Computed values

monoclinic BiF₃N₂(001) surface [P2₁/m], top layer N, then N and 2 F, from the bulk band edges by HSE06 -> E_vac − E_CBM 2.61 eV
X1-Lu₂O₅Si, Al substitutional on Si (Al_Si), in the growth that favours it most by r2SCAN with HSE06 band edges (remark: further charges may be stable) -> formation energy with the Fermi level at midgap -0.02 eV